Simulation summary

* wurtzite AlN (#186), Ru<sub>Al</sub> defect: HSE06 (2+/+) charge transition level above the VBM 0.77 eV, (2+/+) charge transition level below the CBM 4.83 eV, (+/0) charge transition level above the VBM 2.74 eV, (+/0) charge transition level below the CBM 2.86 eV, (0/-) charge transition level above the VBM 3.44 eV, (0/-) charge transition level below the CBM 2.16 eV
* tetragonal ordered Ga<sub>0.5</sub>Al<sub>0.5</sub>P (#115), P<sub>i</sub> defect: r2SCAN with HSE06 band edges (remark: further charges may be stable) (3+/+) charge transition level above the VBM 0.01 eV, (3+/+) charge transition level below the CBM 2.27 eV, (+/-) charge transition level above the VBM 1.32 eV, (+/-) charge transition level below the CBM 0.97 eV
* tetragonal Sr<sub>3</sub>GeO<sub>5</sub> (#130), Sr<sub>i</sub> defect: r2SCAN with HSE06 band edges (remark: further charges may be stable) (2+/0) charge transition level above the VBM 3.18 eV, (2+/0) charge transition level below the CBM 1.44 eV
* tetragonal Cu<sub>2</sub>MgSnTe<sub>4</sub> (#82), N<sub>Te</sub> defect: HSE06 (0/-) charge transition level above the VBM 0.05 eV, (0/-) charge transition level below the CBM 0.66 eV
* tetragonal Sc<sub>2</sub>TeO<sub>6</sub> (#136), F<sub>O</sub> defect, Wyckoff 4f, x = 0.29, y = 0.29, z = 0: HSE06 (+/-) charge transition level above the VBM 2.85 eV, (+/-) charge transition level below the CBM 1.50 eV
* monoclinic Mg<sub>2</sub>Pt<sub>3</sub>O<sub>8</sub> (#12), Cl<sub>O</sub> defect, Wyck. 4i, x/a = 0.4, y/b = 0, z/c = 0.63: HSE06 (+/0) charge transition level above the VBM 2.19 eV, (+/0) charge transition level below the CBM 0.85 eV
* rhombohedral ordered Ga<sub>0.5</sub>Al<sub>1.5</sub>O<sub>3</sub> (#148), Al<sub>i</sub> defect: HSE06 (3+/+) charge transition level above the VBM 5.31 eV, (3+/+) charge transition level below the CBM 1.57 eV
* hexagonal Cs<sub>3</sub>B<sub>6</sub>H<sub>12</sub>Se<sub>4</sub>Br (#186), Ba<sub>Cs</sub> defect: HSE06 (+/-) charge transition level above the VBM 4.34 eV, (+/-) charge transition level below the CBM 1.28 eV
* c-Zr<sub>3</sub>N<sub>4</sub> (#220), O<sub>N</sub> defect: HSE06 (+/0) charge transition level above the VBM 1.56 eV, (+/0) charge transition level below the CBM 0.00 eV
* orthorhombic HfO<sub>2</sub> (#29), O<sub>i</sub>-Si<sub>Hf</sub> associate: r2SCAN (remark: some electrons of Si_Hf–O_i(-4) may be the host's own) (2-/4-) charge transition level above the VBM 4.61 eV
* triclinic Cs<sub>3</sub>LiTi<sub>7</sub>O<sub>16</sub> (#1), Al<sub>Ti</sub> defect, 1a (0.2, 0.1, 0.62): HSE06 (remark: further charges may be stable) (+/-) charge transition level above the VBM 0.92 eV, (+/-) charge transition level below the CBM 3.64 eV
* Er2HfS5 (Pnma), Co on Hf's site: HSE06 (remark: 4f levels left out) (0/-) charge transition level above the VBM 0.72 eV, (0/-) charge transition level below the CBM 1.36 eV, (-/2-) charge transition level above the VBM 0.73 eV, (-/2-) charge transition level below the CBM 1.35 eV